According to PBEsol, the (11-20) surface of GaAl2PAs2 in P3m1 (7.9 Å film) has a surface energy γ of 0.8 J/m².

According to LDA, the (0001) surface of FeRu3 in P63/mmc (10.4 Å film) (remark: doubtful: it includes the strain energy of another functional's geometry) has a surface energy γ of 3.2 J/m².

At the PBE level, Ti$_{2}$NO(11$\bar{2}$0) in R$\bar{3}$m (slab thickness = 6.0 Å) (remark: doubtful: it includes the strain energy of another functional's geometry) shows a surface energy γ of 2.4 J/m².

At the PET-MAD-S 1.6 (machine-learned potential) level, Cs$_{2}$O(001) in Pnnm (slab thickness = 4.2 Å) shows a surface energy γ of 0.2 J/m².

At the PBEsol level, LiCaP(10$\bar{1}$0) in P$\bar{6}$2m (slab thickness = 12.0 Å) shows a surface energy γ of 1.1 J/m².

At the PBEsol level, TiAl$_{4}$(11$\bar{2}$0) in R$\bar{3}$m (slab thickness = 4.4 Å) (remark: doubtful: it includes the strain energy of another functional's geometry) shows a surface energy γ of 1.3 J/m².

According to PBE, La$_{2}$YLuO$_{6}$(11$\bar{2}$0) in P3m1 (slab thickness = 5.7 Å) has a surface energy γ of 1.1 J/m².

At the RPBE level, the (100) surface of In2BAs3 in Imm2 (9.8 Å film) (remark: doubtful: it includes the strain energy of another functional's geometry) shows a surface energy γ of 0.2 J/m².

At the PBEsol level, the (11-20) surface of MgHgSe2 in R3m (4.3 Å film) shows a surface energy γ of 0.3 J/m².

At the MEAM (force field) level, MnNi$_{4}$(110) in I4/mmm (slab thickness = 6.9 Å) shows a surface energy γ of 1.9 J/m².

At the MS2 level, Ga$_{3}$As$_{2}$Sb(100) in I$\bar{4}$m2 (slab thickness = 6.3 Å) (remark: doubtful: it includes the strain energy of another functional's geometry) shows a surface energy γ of 0.7 J/m².

At the rigid-ion Morse (force field) level, the (010) surface of Mg3ZnO4 in C2/m (7.5 Å film) shows a surface energy γ of 2.0 J/m².

At the RPBE level, Al$_{5}$P$_{3}$As$_{2}$(010) in Imm2 (slab thickness = 9.8 Å) (remark: doubtful: it includes the strain energy of another functional's geometry) shows a surface energy γ of 0.6 J/m².

According to PBEsol, Nb$_{2}$W$_{5}$(001) in C2/m (slab thickness = 5.2 Å) has a surface energy γ of 3.7 J/m².

According to PBEsol, VMoC$_{2}$(10$\bar{1}$0) in R$\bar{3}$m (slab thickness = 5.2 Å) has a surface energy γ of 3.0 J/m².

According to LDA, the (11-20) surface of LaYO3 in P3m1 (7.6 Å film) (remark: doubtful: it includes the strain energy of another functional's geometry) has a surface energy γ of 1.3 J/m².

According to r2SCAN, zinc-blende InP(110) (slab thickness = 10.4 Å) (remark: doubtful: it includes the strain energy of another functional's geometry) has a surface energy γ of 0.7 J/m². As measured, it has a surface energy of 0.86 J/m² (single crystal, (110) face, indentation bend fracture).

At the PET-OMat-S (machine-learned potential) level, AgBiAsI(11$\bar{2}$0) in P3m1 (slab thickness = 4.3 Å) shows a surface energy γ of 0.2 J/m².

According to SevenNet-l3i5 (machine-learned potential), PtPd$_{3}$Ni$_{2}$Si$_{3}$(010) in Amm2 (slab thickness = 21.1 Å) has a surface energy γ of 1.6 J/m².

According to WC, Ti$_{3}$CoPd$_{2}$Ge$_{3}$(010) in Amm2 (slab thickness = 17.2 Å) (remark: doubtful: it includes the strain energy of another functional's geometry) has a surface energy γ of 2.2 J/m².

According to LDA, PdS$_{2}$(010) in Pbca (slab thickness = 11.2 Å) has a surface energy γ of 0.8 J/m².

According to PET-OMAD-S (machine-learned potential), the (010) surface of Sc3AlN4 in C2/m (6.2 Å film) (remark: doubtful: the cells may differ in a second way, such as a distortion that only some of them made, so their differences needn't come from the stated change) has a surface energy γ of 2.6 J/m².

According to LDA, the (11-20) surface of HfZr in P-6m2 (9.7 Å film) (remark: doubtful: it includes the strain energy of another functional's geometry) has a surface energy γ of 2.1 J/m².

According to PBE, the (11-20) surface of SnGe2Se2Te in P3m1 (6.2 Å film) has a surface energy γ of 0.3 J/m².

According to PBEsol, the (11-20) surface of WSiC2 in R3m (9.3 Å film) (remark: doubtful: it includes the strain energy of another functional's geometry) has a surface energy γ of 2.3 J/m².

According to PET-OMAD-S (machine-learned potential), HfTiGe$_{2}$(010) in P2$_{1}$/m (slab thickness = 5.7 Å) has a surface energy γ of 1.6 J/m².

At the r2SCAN level, the (100) surface of MgCd2Zn3O6 in C2 (10.1 Å film) (remark: doubtful: it includes the strain energy of another functional's geometry) shows a surface energy γ of 1.0 J/m².

At the MACE-MPA-0 (machine-learned potential) level, MnVO$_{4}$(001) in P2$_{1}$/c (slab thickness = 9.8 Å) shows a surface energy γ of 0.6 J/m².

According to PBEsol, Ba$_{2}$CuO$_{3}$(001) in Immm (slab thickness = 12.9 Å) has a surface energy γ of 0.4 J/m².

At the PBE level, In$_{2}$GaAs$_{2}$Sb(11$\bar{2}$0) in P3m1 (slab thickness = 8.6 Å) (remark: doubtful: it includes the strain energy of another functional's geometry) shows a surface energy γ of 0.3 J/m².

At the PBEsol level, TaV(100) in Cmmm (slab thickness = 4.8 Å) (remark: doubtful: it includes the strain energy of another functional's geometry) shows a surface energy γ of 2.6 J/m².

According to CHGNet 0.3.0 (machine-learned potential), the (10-10) surface of hcp Ni in P63/mmc (12.9 Å film) has a surface energy γ of 1.8 J/m². Experiment gives Ni (Fm-3m) a mean surface energy of 1.86 J/m².